DFT results

At the r²SCAN level, a dilute Mg solute in NaCl-type ScSe (remark: it replaces Sc) shows an enthalpy of dissolution per solute atom at saturation of 0.60 eV, a misfit volume ΔV of 1.0 Å³ per solute atom and a vacancy–solute binding energy at the most strongly binding neighbor site of -0.02 eV.
At the r²SCAN level, the (001) LiCaSi₂ surface in Pnma (Si termination above Ca) shows a directionally averaged tensile surface stress of -0.5 N/m.
At the r²SCAN+rVV10 with HSE06 band edges level, F on the S site in GeSeS in P2₁/c shows a 0–0 transition energy for hole capture starting from charge state 0 of 1.38 eV, a relaxation energy for hole capture in charge state 0 of 0.90 eV, an average vibrational quantum for hole capture by a center of charge 0 of 16 meV, a lower bound on the electron–phonon coupling strength (Huang–Rhys S) for hole capture at defect charge 0 of 57.2 and a classical activation barrier to radiationless hole capture at a centre of charge 0 of 0.06 eV.
At the r²SCAN with HSE06 band edges level, a missing Si atom in ordered ZnGe₀.₅Si₀.₅N₂ in I4̄ (remark: further charges may be stable) shows an unpaired electron count at charge +4 of 0.00, an unpaired electron count at charge +3 of 1, an unpaired electron count at charge +2 of 0.00, an unpaired electron count at charge +1 of 1, an unpaired electron count at charge 0 of 0.00 and an unpaired electron count at charge -2 of 2.